Calculations on antimony replacing silicon in YCuSi (space group Pmmm) (substituted fraction x = 1/8) with BLYP yield a N(E) within ~0.4 eV of E$_{F}$ of 0.486 states/eV per atom. Calculations on a neutral phosphorus-site vacancy in ZrIr$_{5}$P (space group P4/mmm) (calculated in a cell of 28 atoms) with DFT (r2SCAN) yield a N(E) within ~0.4 eV of E$_{F}$ of 0.763 states/eV per atom. With DFT (r2SCAN), we obtain for sulfur replacing phosphorus (site 1 of 3) in W$_{2}$P$_{3}$ (space group C2/m) (substituted fraction x = 1/18) a N(E) within ~0.4 eV of E$_{F}$ of 0.333 states/eV per atom. With hybrid DFT (HSE06), we obtain for Gd$_{2}$Ni$_{8}$SiGe (space group Immm) a N(E) within ~0.4 eV of E$_{F}$ of 0.397 states/eV per atom, a spin polarization near E$_{F}$ of 5.91 %, a maximum atom-resolved spin moment of 7.149 Bohr magnetons and an enthalpy of mixing ΔH$_{mix}$ from the Cmmm end members GdNi$_{4}$Si and GdNi$_{4}$Ge of -0.130 meV atom⁻¹. With MN12-SX, we obtain for S substituting for C (next to 2 Ge and 2 Si) in Ge3Si7C2 (space group Cm) (1 in 6) a N(E) within ~0.4 eV of E$_{F}$ of 0.094 states/eV per atom. Calculations on lutetium replacing bismuth in anti-ThCr2Si2-type La$_{2}$BiO$_{2}$ (substituted fraction x = 1/5) with DFT (r2SCAN) (remark: doubtful: a missing or small moment may come from starting with too little spin, or none) yield a N(E) within ~0.4 eV of E$_{F}$ of 0.192 states/eV per atom. Calculations on Co$_{5}$Cu$_{3}$ (space group Fmm2) with DFT (r2SCAN) yield a N(E) within ~0.4 eV of E$_{F}$ of 0.757 states/eV per atom, a spin polarization near E$_{F}$ of -63.24 % and a maximum atom-resolved spin moment of 1.943 Bohr magnetons. With DFT (r2SCAN), we obtain for Y$_{2}$Pd$_{2}$Al (space group P4/mbm) a N(E) within ~0.4 eV of E$_{F}$ of 0.596 states/eV per atom. Calculations on Cr$_{3}$W$_{4}$CN$_{6}$ (space group P3m1) with WC yield a N(E) within ~0.4 eV of E$_{F}$ of 0.622 states/eV per atom. Calculations on iridium replacing platinum in LaPt$_{2}$PdSi$_{2}$ (space group C2/m) (substituted fraction x = 1/8) with MGGAC yield a N(E) within ~0.4 eV of E$_{F}$ of 0.378 states/eV per atom. With hybrid DFT (HSE06), we obtain for Sr$_{3}$LaPd$_{4}$As$_{4}$ (space group C2/m) (remark: doubtful) a N(E) within ~0.4 eV of E$_{F}$ of 0.289 states/eV per atom and an enthalpy of mixing ΔH$_{mix}$ from the P63/mmc end members LaPdAs and SrPdAs of -3.901 meV atom⁻¹. With DFT (r2SCAN), we obtain for neutral interstitial oxygen in MgScNi (space group P4/mmm) (calculated in a cell of 24 atoms) a N(E) within ~0.4 eV of E$_{F}$ of 0.561 states/eV per atom. With hybrid DFT (HSE06), we obtain for a neutral germanium-site vacancy (site 1 of 5) in Zr$_{4}$AlGe$_{7}$ (space group C2) (calculated in a cell of 48 atoms) a N(E) within ~0.4 eV of E$_{F}$ of 0.237 states/eV per atom. With DFT (r2SCAN), we obtain for IrPt$_{2}$CuAl$_{8}$ (space group C222) a N(E) within ~0.4 eV of E$_{F}$ of 0.385 states/eV per atom. With optPBE-vdW, we obtain for Ni substituting for Pt in RuPtAl2 (space group P4/mmm) (1 in 8) a N(E) within ~0.4 eV of E$_{F}$ of 0.210 states/eV per atom. With DFT (r2SCAN), we obtain for HfRuGa$_{5}$ (space group P4/mmm) a N(E) within ~0.4 eV of E$_{F}$ of 0.334 states/eV per atom.